Computed values

1. H2O* decomposition to OH* + H* over Mo(110) in the presence of coadsorbed ethylcyclopentadienyl (EtCp) at 2.3 nm⁻², simulation cell of 1.75 nm² in the surface plane: optB88-vdW//rev-vdW-DF2 (remark: the same calculation in rev-vdW-DF2 missed its lab check on clean surfaces' barriers; any barrier to entering the layer is left out) energy of the activated complex relative to the reactant in the gas phase -0.06 eV
2. decomposition of surface-bound IrH(PF3)4 to surface-bound Ir(PF3)4 and H on Ir(111) with 3.7 coadsorbed N atoms per nm², simulation cell of 1.61 nm² in the surface plane: r2SCAN+rVV10//rev-vdW-DF2 (remark: the same calculation in rev-vdW-DF2 missed its lab check on clean surfaces' barriers; the barrier may be too low, as DFT didn't follow the whole path; any barrier to entering the layer is left out) energy of the activated complex relative to the reactant in the gas phase -0.67 eV